First-principles data

Formula & Space group & Method & Calculated E$_g$ [eV] \\
\hline
BaMg2Si2O7 & C2/c & DSH & 8.71 \\